DFT results

[r²SCAN] Si:B (N_B = 10^18.6 cm⁻³, T_growth = 1150 °C) (remark: an upper limit): log10 of the compensating charge concentration in cm⁻³ = 12